Simulation summary

Calculations on the etch step *Al + *OH + HF(g) → *Al-F + H2O(g) (HF turning OH into H2O) on AlN(10$\bar{1}$0) surface with one OH on every surface Al atom and one H on every surface N atom (simulation cell of 0.93 nm²) with r2SCAN+rVV10 (remark: the surface is metastable, as it has a lower form) yield a Al-F distance in the product between the atoms that were meant to bond of 3.37 Å.